{"compound": "monoclinic BaV(PO₄)₂", "space_group": "C2/m, No. 12", "system": "element: O", "method": "r2SCAN+U", "energy of a vacancy of O in a face [eV]": 4.22}